1. free-standing single layer of 1T-PtS2 with one S atom missing: r²SCAN+rVV10 + spin-orbit coupling (remark: such values missed their lab check) transition level above valence band (+1/0) 0.10 eV, transition level below conduction band (+1/0) 1.91 eV, transition level relative to the vacuum level (+1/0) -6.50 eV, transition level above valence band (0/-1) 1.81 eV, transition level below conduction band (0/-1) 0.21 eV, transition level relative to the vacuum level (0/-1) -4.79 eV
2. bare a-HfO2 slab, etch step HCl(g) → Cl (on 1 Hf) + H (on 1 O) (HCl splitting its H-Cl bond, starting over Hf and O), 1.19 nm² cell: HSE06-D3(BJ)//r²SCAN+rVV10 (remark: not checked against measurements; one patch of a glass that a learned potential made) adsorption energy before reaction (negative if bound) -0.40 eV, reaction energy (from the separated reactants to the product) -2.29 eV
3. H segregant at the coincidence interface between Cu(111) and β-Si3N4(0001), one solute atom per 0.50 nm², matched at 9:1 surface cells, rotated by 0°, Si3N4 strained by -0.3% and -0.3%: GGA-PBEsol (remark: not checked against measurements; an idealized interface, with no sites tried inside the Si3N4) segregation energy from an interstitial site in bulk Cu (negative if bound) (most stable site) -0.16 eV
4. aqueous cleavage of the Hf-O bond of Hf(OH)3-OY(OH)2(H2O) (a cluster model of doped or mixed HfO2) by acid hydrolysis with H3O⁺, 3 further explicit waters, etchant at 1 mol/L, hydrolysis: ωB97M-V/SMD//B3LYP-D4 (remark: this method missed its lab check; the metal has fewer neighbors than in many solids, so may react far more easily than its film; the metal may hold too few waters; ωB97M-V's barriers on metals are below measured ones; forms with a further bridge, which can be much lower, were left out) gas-phase electronic part of the Gibbs energy barrier at 25 °C 86.7 kJ/mol, continuum solvation part of the Gibbs energy barrier at 25 °C -33.9 kJ/mol, zero-point part of the Gibbs energy barrier at 25 °C -11.4 kJ/mol, thermal enthalpy part of the Gibbs energy barrier at 25 °C 1.1 kJ/mol, entropic (-TΔS) part of the Gibbs energy barrier at 25 °C -3.1 kJ/mol
5. the gas-phase dissociation SnBrI2 → SnBrI + I: PBE0-D3(BJ)//ωB97X-D3(BJ) (remark: not checked against measurements) bond dissociation energy at 0 K 1.08 eV
6. metal-ferroelectric-metal stack of (001)-oriented P4mm PbTiO3 and V(001) electrodes at zero bias, 16 cation planes thick, ending in TiO2 below and PbO above, bcc V strained to fit the film, abrupt single-domain model: PBEsol on r²SCAN+rVV10 geometries (remark: not checked against measurements; the electrode is strained by up to 7.9%; carriers spilled into the film in r2SCAN+rVV10, so barriers and fields reflect a pinned band edge, not the interface; sensitive to the k-mesh; such voltages were far off in lab checks, mostly with the wrong sign) built-in voltage (top electron barrier minus bottom, at zero displacement field) 0.21 V
7. exchange reaction AlH(CH3)2(g) + SiH2Cl2(g) → AlH2(CH3)(g) + SiHCl2CH3(g): ωB97M-V//ωB97X-D3(BJ) Eckart tunneling factor at the highest transition state (100 °C) 1, Eckart tunneling factor at the highest transition state (200 °C) 1, Eckart tunneling factor at the highest transition state (300 °C) 1, Eckart tunneling factor at the highest transition state (400 °C) 1
8. α-cristobalite SiO2(101) with 4.9 Q3 silanols (single Si-OH) per nm², reaction O-H* + Cu(dmap)2 → O-Cu(dmap)* + Hdmap (first ligand exchange; dmap = 1-dimethylamino-2-propoxo), 1.63 nm² cell: RPBE//r²SCAN+rVV10 (remark: not checked against measurements) adsorption energy before reaction (negative if bound) -0.19 eV, reaction energy (from the separated reactants to the separated products) 0.04 eV, reaction energy (from the separated reactants to the separated products, at the best site found) -0.06 eV, reaction energy (from the separated reactants to the adsorbed products, before desorption) 0.05 eV, desorption energy of the gaseous product -0.02 eV